the gas-phase dissociative electron attachment e⁻ + ZrOI → ZrI⁻ + O / ωB97M-V//ωB97X-D3(BJ) (remark: not checked against measurements) / thermochemical threshold energy at 0 K: 6.53 eV
bcc Mo(110) slab with one Ti adsorbate atom per surface supercell, 112 Å² surface cell / LAK + Boltzmann transport (remark: the same calculation in r2SCAN missed its lab check) / diffuseness 1 - p of electron scattering (share of drift momentum lost, 0 if specular): 0.432 / added resistivity times thickness per surface of a thick film (averaged over current directions): 4.71 μΩ cm nm / added resistivity times thickness per surface of a thick film (current along [001]): 5.65 μΩ cm nm / added resistivity times thickness per surface of a thick film (current along [1-10]): 3.76 μΩ cm nm / diffuse-scattering cross-section per defect: 38.1 Å² / rise in resistivity times thickness over the clean surface's, scaled to one defect per nm²: 4.14 μΩ cm nm
gaseous BMe3(NCMe), name: (acetonitrile)trimethylboron / r2SCAN-D4//ωB97X-D3(BJ) (remark: not checked against measurements) / vertical ionization energy: 8.88 eV / adiabatic ionization energy: 7.85 eV / adiabatic electron affinity: 0.39 eV / anion vertical detachment energy: 1.65 eV
free pair of neutral boron and yttrium atoms, lowest electronic state found, relative to the separate atoms / scalar-relativistic CCSD(T) (remark: not checked against measurements) / interaction energy (1.5 Å apart): 3.293 eV / interaction energy (1.6 Å apart): 1.648 eV / interaction energy (1.8 Å apart): -0.158 eV / interaction energy (2 Å apart): -1.586 eV
low-density amorphous InGaZnO$_{4}$ (5.53 g/cm³), Zn atom (bonded to 4 O; to 5 O without the defect; 2.65 Å from the defect) at an O vacancy holding one H (charge +1; as H on metal; the missing O was bonded to 1 Ga and 3 Zn; nearest metals Ga at 1.9 Å, Zn at 2.1 Å, Zn at 2.7 Å, Zn at 3.3 Å and Zn at 3.4 Å) / DFT (r2SCAN) (remark: such values missed their lab check; a learned potential made the glass) / quadrupole coupling C_Q of ⁶⁷Zn: 39.4 MHz / field-gradient asymmetry η: 0.76
gas-phase dissociation GaMe2(OCH2CF3)⁻ → GaMe2⁻ + OCH2CF3 / ωB97M-V//ωB97X-D3(BJ) (remark: not checked against measurements) / dissociation energy at 0 K: 3.61 eV
free pair of neutral ruthenium and lutetium atoms, lowest electronic state found, spin-unrestricted / scalar-relativistic r2SCAN / expectation value of S² (1.4 Å apart): 0.75 / expectation value of S² (1.5 Å apart): 0.75 / expectation value of S² (1.6 Å apart): 0.75 / expectation value of S² (1.8 Å apart): 0.76 / expectation value of S² (2 Å apart): 0.78
bare Ir(111), S atom (bonded to 2 H, and to Ir of the surface) of intact adsorbed H2S, coverage 0.98 per nm² / r2SCAN on r2SCAN+rVV10 geometries (remark: at best metastable, as a reacted form is lower) / Bader charge of S (ground state): 0.15 e / Bader charge of S (with the core hole, counting its charge): -0.10 e / adsorbate's gain of Bader electrons with the core hole (which overstates the charge transfer): 0.69
MoF6 adsorbed on AlN(0001), with NH2 on three in four of the top Al atoms and NH3 on the rest, coverage 1.00 per nm², intact / r2SCAN+rVV10 (remark: the gap nearly closes, so it's sensitive to the cell and method; the slab has an unscreened polarization field) / deformation energy of the surface: 0.08 eV / deformation energy of the adsorbate: 0.08 eV / interaction energy of the deformed adsorbate and surface: -0.71 eV / nonlocal dispersion term of the adsorption energy: -0.22 eV
Al2 Pt1 [Fm-3m, No. 225], $\mathrm{Pt_{i}}$ / DFT (r2SCAN) (remark: this method missed its lab check on diffusion in compounds) / migration barrier: 2.58 eV / activation energy of diffusion, formation plus migration (stoichiometric crystal at 300 °C): 3.08 eV
gas-phase dissociative electron attachment e⁻ + HfCpH3 → HfCpH2 + H⁻ / B2GP-PLYP-D3(BJ)//ωB97X-D3(BJ) (remark: not checked against measurements) / thermochemical threshold energy at 0 K: 2.79 eV
La3Ni3Zn [Cmcm], r2SCAN structure, axes a < b < c / LAK + Boltzmann transport with a constant mean free path (remark: the same calculation in r2SCAN missed its lab check; a component's sign depends on the scattering that is assumed) / ordinary weak-field Hall coefficient at 295 K (negative if electron-like) (field along a): -7.83 ×10⁻¹⁰ m³/C / ordinary weak-field Hall coefficient at 295 K (negative if electron-like) (field along b): -0.067 ×10⁻¹⁰ m³/C / ordinary weak-field Hall coefficient at 295 K (negative if electron-like) (field along c): -2.25 ×10⁻¹⁰ m³/C / ordinary weak-field Hall coefficient at 295 K (negative if electron-like) (averaged over directions): -3.38 ×10⁻¹⁰ m³/C